{"formula": "reaction Rh(EtCp)(CO)2* + O* → Rh(EtCp)(CO)* + CO2* on Rh(111)", "xc": "harmonic transition-state theory on RPBE//rev-vdW-DF2", "log10 of the forward rate constant in s⁻¹ at 200 °C, per site at unit coverages": -2.2, "log10 of the forward rate constant in s⁻¹ at 300 °C, per site at unit coverages": 0.4, "log10 of the forward rate constant in s⁻¹ at 400 °C, per site at unit coverages": 2.2, "log10 of the reverse rate constant in s⁻¹ at 300 °C, per site at unit coverages": -3.3}
{"formula": "bare Au(111) substrate", "case": "ordered monolayer of the alkyne C20H38 (R-C≡CH → RCC* + ½ H2, R = octadecyl), surface density 5.49 molecules per nm², 2 in each cell", "xc": "optB88-vdW on rev-vdW-DF2 geometries", "remark": "this kind of calculation missed its lab check; such changes were mostly too negative; noisy by about 0.05 eV; without the herringbone reconstruction", "coating-induced work function change [eV]": -2.17}